Simulation summary

Within HSE03, lithium hexafluoromanganate(IV) in P42/mnm, tetragonal is found to have a net moment of 0.33 μB per atom.
La3FeAl2O9 in P4/mmm (at 4 GPa) was studied in LDA (remark: doubtful: the k-mesh, or the interpolation on it, may be too coarse), where its net moment equals 0.17 μB per atom.
Within r2SCAN, MnFe3Pd2Ni2 in P4mm, tetragonal is found to have a net moment of 1.89 μB per atom.
Ni2SO6 in P42/mnm was studied in PBE+U, where its net moment equals 0.44 μB per atom.
Within PBE, Hf6Mn16GeSi6 in R3m, rhombohedral is found to have a net moment of 0.29 μB per atom.
BaCo2Bi2O in P4/mmm, tetragonal (-0.75% (001) biaxial strain) was studied in PBE, where its net moment equals 0.57 μB per atom.
RuIrCo in P3m1, trigonal (uniaxial strain ∥ [11-20]: +2%) was studied in PBE, where its net moment equals 0.00 μB per atom.
HfCrSb2 in P-3m1, trigonal (+2% (0001) biaxial strain) was studied in rSCAN, where its net moment equals 0.00 μB per atom.
InSbNi2O6 in R3, rhombohedral (-2% (0001) biaxial strain) was studied in PW91+U, where its net moment equals 0.00 μB per atom.
Within r2SCAN, CsNiZrF7 in Cmcm is found to have a net moment of 0.20 μB per atom.
Within WC, RuFe in R-3m (remark: not the ground state) is found to have a net moment of 0.94 μB per atom.
HfTi2VO8 in Pm, monoclinic (uniaxial strain ∥ [100]: +1.6%) was studied in LDA, where its net moment equals 0.08 μB per atom.
Within PBE+U, Eu3MnCoC6 in P63/m, hexagonal is found to have a net moment of 1.66 μB per atom.
NdZn2Si2 in I4/mmm, tetragonal was studied in r2SCAN, where its net moment equals 0.70 μB per atom.
FeCo3Ni in R3m was studied in r2SCAN, where its net moment equals 1.80 μB per atom.
Mn6IrNi in P4/mmm, tetragonal was studied in PBEsol (remark: doubtful), where its net moment equals 0.07 μB per atom.